First-principles data

We ran DFT (r2SCAN) on Pd9Mn2Ta in No. 123 and found that its states at the Fermi level per eV per atom of its element (Ta 5d) is 0.46, its states at the Fermi level per eV per atom of its element (Mn 3d) is 0.18 and its states at the Fermi level per eV per atom of its element (Pd 4d) is 0.45.

When LaB2C2 in P4/mbm is calculated with DFT (r2SCAN), the states at the Fermi level per eV per atom of its element (La 5d) is 0.47, the states at the Fermi level per eV per atom of its element (La 4f) is 0.081, the states at the Fermi level per eV per atom of its element (B 2p) is 0.088 and the states at the Fermi level per eV per atom of its element (C 2p) is 0.049.

We ran DFT (r2SCAN) on YbMgPd in Pnma and found that its states at the Fermi level per eV per atom of its element (Yb 5d) is 0.51, its states at the Fermi level per eV per atom of its element (Yb 4f) is 0.97 and its states at the Fermi level per eV per atom of its element (Pd 4d) is 0.11.

We ran DFT (r2SCAN) on In3Pt2 in No. 164 and found that its states at the Fermi level per eV per atom of its element (Pt 5d) is 0.14, its states at the Fermi level per eV per atom of its element (In 5s) is 0.045 and its states at the Fermi level per eV per atom of its element (In 5p) is 0.17.

We ran DFT (r2SCAN) on LaSeS in No. 139 and found that its states at the Fermi level per eV per atom of its element (La 5d) is 0.095, its states at the Fermi level per eV per atom of its element (La 4f) is 0.030, its states at the Fermi level per eV per atom of its element (Se 4p) is 0.33 and its states at the Fermi level per eV per atom of its element (S 3p) is 0.013.

When Ba2Ag5Ga3 in P-4m2 is calculated with DFT (r2SCAN), the states at the Fermi level per eV per atom of its element (Ba 5d) is 0.49, the states at the Fermi level per eV per atom of its element (Ag 4d) is 0.044, the states at the Fermi level per eV per atom of its element (Ga 4s) is 0.053 and the states at the Fermi level per eV per atom of its element (Ga 4p) is 0.46.

When ScCsCl3 in No. 194 is calculated with r²SCAN+rVV10, the states at the Fermi level per eV per atom of its element (Sc 3d) is 1.37 and the states at the Fermi level per eV per atom of its element (Cl 3p) is 0.047.

We ran DFT (r2SCAN) on AuNiY3 in No. 12 and found that its states at the Fermi level per eV per atom of its element (Y 4d) is 1.13, its states at the Fermi level per eV per atom of its element (Ni 3d) is 0.40 and its states at the Fermi level per eV per atom of its element (Au 5d) is 0.078.

When HfNbZn4 in F-43m is calculated with DFT (r2SCAN), the states at the Fermi level per eV per atom of its element (Hf 5d) is 0.79, the states at the Fermi level per eV per atom of its element (Nb 4d) is 1.33 and the states at the Fermi level per eV per atom of its element (Zn 3d) is 0.015.

When W3Nb2Ta4 in No. 164 is calculated with DFT (r2SCAN), the states at the Fermi level per eV per atom of its element (Ta 5d) is 0.74, the states at the Fermi level per eV per atom of its element (Nb 4d) is 1.12 and the states at the Fermi level per eV per atom of its element (W 5d) is 0.66.

When SnPd2Mg in No. 225 is calculated with DFT (r2SCAN), the states at the Fermi level per eV per atom of its element (Pd 4d) is 0.22, the states at the Fermi level per eV per atom of its element (Sn 5s) is 0.080 and the states at the Fermi level per eV per atom of its element (Sn 5p) is 0.54.

We ran DFT (r2SCAN) on MnNiPdAl in I-4m2 and found that its states at the Fermi level per eV per atom of its element (Mn 3d) is 0.26, its states at the Fermi level per eV per atom of its element (Ni 3d) is 0.40, its states at the Fermi level per eV per atom of its element (Pd 4d) is 0.18 and its states at the Fermi level per eV per atom of its element (Al 3p) is 0.36.

We ran DFT (r2SCAN) on Y2Ni3P4 in P-4m2 and found that its states at the Fermi level per eV per atom of its element (Y 4d) is 0.28, its states at the Fermi level per eV per atom of its element (Ni 3d) is 0.40 and its states at the Fermi level per eV per atom of its element (P 3p) is 0.20.

When BaAsSe3 in No. 33 is calculated with r²SCAN+rVV10, the states at the Fermi level per eV per atom of its element (Ba 5d) is 0.039, the states at the Fermi level per eV per atom of its element (As 4s) is 0.086, the states at the Fermi level per eV per atom of its element (As 4p) is 0.13 and the states at the Fermi level per eV per atom of its element (Se 4p) is 0.28.

When SnPtCoO6 in No. 102 is calculated with r²SCAN+U, the states at the Fermi level per eV per atom of its element (Co 3d) is 0.12, the states at the Fermi level per eV per atom of its element (Pt 5d) is 0.65, the states at the Fermi level per eV per atom of its element (Sn 5s) is 0.005, the states at the Fermi level per eV per atom of its element (Sn 5p) is 0.020 and the states at the Fermi level per eV per atom of its element (O 2p) is 0.20.

When GaTaMn2 in No. 123 is calculated with DFT (r2SCAN), the states at the Fermi level per eV per atom of its element (Mn 3d) is 0.77, the states at the Fermi level per eV per atom of its element (Ta 5d) is 0.35, the states at the Fermi level per eV per atom of its element (Ga 4s) is 0.026 and the states at the Fermi level per eV per atom of its element (Ga 4p) is 0.27.

When Co6YSi4 in No. 187 is calculated with DFT (r2SCAN), the states at the Fermi level per eV per atom of its element (Y 4d) is 0.28, the states at the Fermi level per eV per atom of its element (Co 3d) is 0.66 and the states at the Fermi level per eV per atom of its element (Si 3p) is 0.13.

When Sn2MnTi8 in No. 71 is calculated with DFT (r2SCAN), the states at the Fermi level per eV per atom of its element (Ti 3d) is 0.67, the states at the Fermi level per eV per atom of its element (Mn 3d) is 0.37, the states at the Fermi level per eV per atom of its element (Sn 5s) is 0.006 and the states at the Fermi level per eV per atom of its element (Sn 5p) is 0.11.

We ran DFT (r2SCAN) on Al7Au2Zr3 in No. 166 and found that its states at the Fermi level per eV per atom of its element (Zr 4d) is 0.75, its states at the Fermi level per eV per atom of its element (Au 5d) is 0.067 and its states at the Fermi level per eV per atom of its element (Al 3p) is 0.092.

When Al3CuSc2 in No. 25 is calculated with DFT (r2SCAN), the states at the Fermi level per eV per atom of its element (Sc 3d) is 1.08, the states at the Fermi level per eV per atom of its element (Cu 3d) is 0.14 and the states at the Fermi level per eV per atom of its element (Al 3p) is 0.28.

When Y4Zn2In5 in P2/m is calculated with DFT (r2SCAN), the states at the Fermi level per eV per atom of its element (Y 4d) is 1.05, the states at the Fermi level per eV per atom of its element (Zn 3d) is 0.020, the states at the Fermi level per eV per atom of its element (In 5s) is 0.031 and the states at the Fermi level per eV per atom of its element (In 5p) is 0.36.

When Bi2Mg in No. 139 is calculated with r²SCAN+rVV10, the states at the Fermi level per eV per atom of its element (Bi 6s) is 0.011 and the states at the Fermi level per eV per atom of its element (Bi 6p) is 0.53.

We ran DFT (r2SCAN) on Pd4La2Sb3As in No. 115 and found that its states at the Fermi level per eV per atom of its element (La 5d) is 0.38, its states at the Fermi level per eV per atom of its element (La 4f) is 0.10, its states at the Fermi level per eV per atom of its element (Pd 4d) is 0.23, its states at the Fermi level per eV per atom of its element (Sb 5s) is 0.026, its states at the Fermi level per eV per atom of its element (Sb 5p) is 0.34 and its states at the Fermi level per eV per atom of its element (As 4s) is 0.043.

When MgAuAl in Pnma is calculated with DFT (r2SCAN), the states at the Fermi level per eV per atom of its element (Au 5d) is 0.073 and the states at the Fermi level per eV per atom of its element (Al 3p) is 0.51.

When Sn2GaY in No. 139 is calculated with DFT (r2SCAN), the states at the Fermi level per eV per atom of its element (Y 4d) is 0.36, the states at the Fermi level per eV per atom of its element (Ga 4s) is 0.040, the states at the Fermi level per eV per atom of its element (Ga 4p) is 0.22, the states at the Fermi level per eV per atom of its element (Sn 5s) is 0.070 and the states at the Fermi level per eV per atom of its element (Sn 5p) is 0.20.

When YScPt4In2 in P-6m2 is calculated with DFT (r2SCAN), the states at the Fermi level per eV per atom of its element (Y 4d) is 0.59, the states at the Fermi level per eV per atom of its element (Sc 3d) is 0.76, the states at the Fermi level per eV per atom of its element (Pt 5d) is 0.23, the states at the Fermi level per eV per atom of its element (In 5s) is 0.046 and the states at the Fermi level per eV per atom of its element (In 5p) is 0.71.

When Y6Al2CO in Fm-3m is calculated with DFT (r2SCAN), the states at the Fermi level per eV per atom of its element (Y 4d) is 0.64, the states at the Fermi level per eV per atom of its element (Al 3p) is 0.015, the states at the Fermi level per eV per atom of its element (C 2p) is 0.031 and the states at the Fermi level per eV per atom of its element (O 2p) is 0.023.

When Sr2MnPt2 in Immm is calculated with DFT (r2SCAN), the states at the Fermi level per eV per atom of its element (Sr 4d) is 0.42, the states at the Fermi level per eV per atom of its element (Mn 3d) is 0.35 and the states at the Fermi level per eV per atom of its element (Pt 5d) is 0.13.

When Ga16Fe3Y4 in No. 123 is calculated with DFT (r2SCAN), the states at the Fermi level per eV per atom of its element (Y 4d) is 0.29, the states at the Fermi level per eV per atom of its element (Fe 3d) is 0.84, the states at the Fermi level per eV per atom of its element (Ga 4s) is 0.033 and the states at the Fermi level per eV per atom of its element (Ga 4p) is 0.16.

We ran DFT (r2SCAN) on NiFeMn2N in No. 123 and found that its states at the Fermi level per eV per atom of its element (Mn 3d) is 0.23, its states at the Fermi level per eV per atom of its element (Fe 3d) is 0.48, its states at the Fermi level per eV per atom of its element (Ni 3d) is 0.45 and its states at the Fermi level per eV per atom of its element (N 2p) is 0.13.

We ran DFT (r2SCAN) on Zn2Ba6P in No. 14 and found that its states at the Fermi level per eV per atom of its element (Ba 5d) is 0.74, its states at the Fermi level per eV per atom of its element (Zn 3d) is 0.002 and its states at the Fermi level per eV per atom of its element (P 3p) is 0.11.

When AlFeLa4 in No. 2 is calculated with DFT (r2SCAN), the states at the Fermi level per eV per atom of its element (La 5d) is 0.76, the states at the Fermi level per eV per atom of its element (La 4f) is 0.095, the states at the Fermi level per eV per atom of its element (Fe 3d) is 0.64 and the states at the Fermi level per eV per atom of its element (Al 3p) is 0.43.